W2MoN3 [Cm]
functional: PET-MAD-S 1.6 (machine-learned potential)
arithmetic mean of the Voigt and Reuss shear moduli: 124.3 GPa
Hill-averaged Young's modulus: 330.2 GPa
νH: 0.329
polycrystalline longitudinal sound velocity: 5.931 km/s
aggregate shear-wave velocity VS: 2.997 km/s
Debye characteristic temperature from elastic data: 462.5 K